Simulation summary

| Formula | Space group | Case | Method | Remark | Result |
|---|---|---|---|---|---|
| BaSrPBr | R3m | - | PET-OMAD-S (machine-learned potential) | - | elastic constant C44 10.41 GPa; Poisson's ratio (Hill average) 0.294; longitudinal speed of sound in a polycrystal 3.353 km/s; transverse speed of sound in a polycrystal 1.812 km/s; elastic Debye temperature 186.9 K |
| Nb₂WRuC₄ | P3m1 | - | GGA-PBEsol | - | resistivity at 300 K 34 μΩ cm |
| tetradymite-type Bi₂Te₂Se | - | +5.4% [112̄0]/[11̄00] shear strain | rev-vdW-DF2 | - | lowest optical phonon at the zone centre (negative if imaginary) 36.12 cm⁻¹ |
| Ni₂Si | Pmmn | - | DFT-LDA | - | density of states within about 0.2 eV of the Fermi level 0.414 states/eV per atom |
| Na₆AsPS₈ | Pm | - | HSE | - | calculated band gap 3.4 eV |
| Pb4CdS5 | R-3m | - | DFT-LDA | - | volume 23 Å³ per atom |
| LuScAu2O6 | P2/m | - | SevenNet-0 (machine-learned potential) | - | formation energy -1.9 eV per atom |
| ordered Ba₀.₅Sr₀.₅Te | P4/mmm | - | GGA-PBEsol | without LO-TO splitting | highest zone-center phonon frequency 120 cm⁻¹ |